Simulation summary

crystal, system, functional, remark, result
aqueous cleavage of the Si-O bond of SiF3-OSi(CH3)3 (a cluster model of a silylated oxide or low-k film) by water (helped by H3PO4), "with 3 extra explicit water molecules and 1 M etchant, via an associative route", r2SCAN-D4/SMD//B3LYP-D4, this method missed its lab check, "effective activation Gibbs energy at 25 °C (maximum rise above the lowest preceding minimum, reactants included) 53.3 kJ/mol; log10 of the per-bond transition state theory rate in s⁻¹ at 25 °C in 1 M etchant 3.5"
reaction of H₃O⁺(aq) with the Ta₂O₅ model cluster TaO(OH)₂-OTaO(OH)₂ that hydrolyzes the Ta–O bond, "6 additional explicit water molecules, 1 M etchant, hydrolysis", r2SCAN-D4/SMD//B3LYP-D4, "this method missed its lab check; the metal has fewer neighbors than in many solids, so may react far more easily than its film; the metal may hold too few waters; ωB97M-V's barriers on metals are below measured ones; forms with a further bridge, which can be much lower, were left out", "effective activation Gibbs energy at 25 °C (maximum rise above the lowest preceding minimum, reactants included) 92.1 kJ/mol; log10 of the per-bond transition state theory rate in s⁻¹ at 25 °C in 1 M etchant -3.3"
oxidation of the Si-Si linkage in Si(SiH₃)₂(OH)-SiH₃ (a molecular model of silicon) in aqueous media with H₂O₂ as the oxidant, "explicit solvation by 6 extra H2O, etchant conc. 1 M, nonconcerted oxidation, alternate mechanism to the lowest found", LC-ωPBE-D3(BJ)/SMD//B3LYP-D4, this method missed its lab check, "effective activation Gibbs energy at 25 °C (maximum rise above the lowest preceding minimum, reactants included) 114.8 kJ/mol"
aqueous cleavage of the Si-Cl bond of Si(OSiH3)3-Cl (a cluster model of SiO2 with leftover Cl) by water (helped by HF), "3 extra explicit H2O, [etchant] = 1 M, direct, adduct-free alternative to the lowest pathway found", ωB97M-V/C-PCM//B3LYP-D4, this method missed its lab check, "effective activation Gibbs energy at 25 °C (maximum rise above the lowest preceding minimum, reactants included) 64.8 kJ/mol"
Si–H oxidation reaction between SiF₃-H and H₂O₂ in water, "reactants plus 3 explicit H2O, etchant conc. 1 M, multistep oxidative route", ωB97M-V/C-PCM//B3LYP-D4, this method missed its lab check, "effective activation Gibbs energy at 25 °C (maximum rise above the lowest preceding minimum, reactants included) 80.0 kJ/mol; log10 of the per-bond transition state theory rate in s⁻¹ at 25 °C in 1 M etchant -1.2"
aqueous cleavage of the B-O bond of B(OH)2-OSi(OH)3 (a cluster model of borosilicate glass) by two HF, "reactants plus 3 explicit H2O, preformed etchant complex conc. 1 M, associative mechanism", LC-ωPBE-D3(BJ)/SMD//B3LYP-D4, this method missed its lab check, "effective activation Gibbs energy at 25 °C (maximum rise above the lowest preceding minimum, reactants included) 50.5 kJ/mol; log10 of the reaction rate per bond in 1/s from the Eyring equation at 25 °C with the preassociated etchant complex at 1 M 3.9"
Si-N bond-breaking reaction in wet etching of silicon nitride (modeled as a Si(NH₂)₃-N(SiH₃)₂ cluster) by aqueous HF₂⁻ with NH₄⁺, "3 additional explicit water molecules, 1 M preassociated etchant, alternative associative pathway, not the lowest path found", ωB97M-V/C-PCM//B3LYP-D4, this method missed its lab check; ωB97M-V's Si-N barriers are far below those from measured etch rates, "effective activation Gibbs energy at 25 °C (maximum rise above the lowest preceding minimum, reactants included) 116.9 kJ/mol"
aqueous cleavage of the B-O bond of [BF3-OH]⁻ by HF with H3O⁺, "3 additional explicit water molecules, 1 M preassociated etchant, direct pathway without adduct formation", ωB97M-V/SMD//B3LYP-D4, this method missed its lab check, "effective activation Gibbs energy at 25 °C (maximum rise above the lowest preceding minimum, reactants included) 75.2 kJ/mol; log10 of the reaction rate per bond in 1/s from the Eyring equation at 25 °C with the preassociated etchant complex at 1 M -0.4"
acid hydrolysis of the Si–N bond in the silicon nitride cluster model Si(NH₂)₃-NHSiH₃ by H₃O⁺ in aqueous solution, "3 extra explicit H2O, [etchant] = 1 M, associative alternative to the lowest pathway found", DLPNO-CCSD(T)/CBS//B3LYP-D4 plus ωB97M-V/SMD solvation, this method missed its lab check; ωB97M-V's Si-N barriers are far below those from measured etch rates, "effective activation Gibbs energy at 25 °C (maximum rise above the lowest preceding minimum, reactants included) 82.0 kJ/mol"
aqueous cleavage of the Si-O bond of Si((CH2)3NH2)(OH)2-OSiH3 (a cluster model of a low-k film or a silane's monolayer) by water, "3 additional explicit water molecules, pure water, associative mechanism", ωB97M-V/SMD//B3LYP-D4, this method missed its lab check, "effective activation Gibbs energy at 25 °C (maximum rise above the lowest preceding minimum, reactants included) 64.5 kJ/mol; decadic logarithm of the Eyring–Polanyi rate per bond in s⁻¹ at 25 °C in neat water 1.5"
"ZrF₃-NHZr(OH)₃ + HF reaction in water (Zr–N cleavage, cluster model of an oxidized Zr nitride surface)", "explicit solvation by 3 further H2O, 1 mol dm⁻³ etchant, mechanism in which the metal first coordinates the new ligand", ωB97M-V/SMD//B3LYP-D4, "this method missed its lab check; the metal has fewer neighbors than in many solids, so may react far more easily than its film; the metal may hold too few waters; ωB97M-V's barriers on metals are below measured ones; forms with a further bridge, which can be much lower, were left out", "effective activation Gibbs energy at 25 °C (maximum rise above the lowest preceding minimum, reactants included) 60.8 kJ/mol; log10 of the per-bond transition state theory rate in s⁻¹ at 25 °C in 1 M etchant 2.1"
the aqueous cleavage of the Si-N bond of Si(NH2)2F-NHSiH3 (a cluster model of silicon nitride) by water (helped by ethylenediamine), "3 further explicit waters, etchant at 1 mol/L, a second alternative to the lowest path found, associative path", LC-ωPBE-D3(BJ)/SMD//B3LYP-D4, this method missed its lab check; ωB97M-V's Si-N barriers are far below those from measured etch rates, "effective activation Gibbs energy at 25 °C (maximum rise above the lowest preceding minimum, reactants included) 63.9 kJ/mol"
the aqueous cleavage of the Si-O bond of Si(OH)3-OZr(OH)3 (a cluster model of a silicate of Zr) by HF, "3 further explicit waters, etchant at 1 mol/L, associative path", LC-ωPBE-D3(BJ)/SMD//B3LYP-D4, "this method missed its lab check; the metal has fewer neighbors than in many solids, so may react far more easily than its film; the metal may hold too few waters; forms with a further bridge, which can be much lower, were left out", "effective activation Gibbs energy at 25 °C (maximum rise above the lowest preceding minimum, reactants included) 67.3 kJ/mol; log10 of the per-bond transition state theory rate in s⁻¹ at 25 °C in 1 M etchant 1.0"
Si–O cleavage reaction Si(OSiH₃)₂(CH₃)–OSiH₃ + HF₂⁻ + NH₄⁺ in water (cluster model of low-κ OSG), "reactants plus 3 explicit H2O, preformed etchant complex conc. 1 M, associative mechanism", ωB97M-V/SMD//B3LYP-D4, this method missed its lab check, "effective activation Gibbs energy at 25 °C (maximum rise above the lowest preceding minimum, reactants included) 64.2 kJ/mol; log10 of the reaction rate per bond in 1/s from the Eyring equation at 25 °C with the preassociated etchant complex at 1 M 1.5"
hydrolysis of the Si-Si bond in Si(SiH₃)₂(OH)-SiH₃ (a cluster model of silicon) in aqueous solution, "2 additional explicit water molecules, pure water, direct pathway without an adduct", ωB97M-V/C-PCM//B3LYP-D4, this method missed its lab check, "effective activation Gibbs energy at 25 °C (maximum rise above the lowest preceding minimum, reactants included) 129.0 kJ/mol; decadic logarithm of the Eyring–Polanyi rate per bond in s⁻¹ at 25 °C in neat water -9.8"
"the aqueous oxidation of the Ge-Si bond of GeH2-Si on an edge of a ten-atom cage cut from silicon and capped with H, as on a (100) face, with Si elsewhere (a cluster model of SiGe) by HO2⁻", "3 further explicit waters, etchant at 1 mol/L, multistep oxidation", r2SCAN-D4/SMD//B3LYP-D4, this method missed its lab check; ωB97M-V's barriers for Ge and SiGe are far above those from measured etch rates, "effective activation Gibbs energy at 25 °C (maximum rise above the lowest preceding minimum, reactants included) 35.4 kJ/mol; log10 of the per-bond transition state theory rate in s⁻¹ at 25 °C in 1 M etchant 6.6"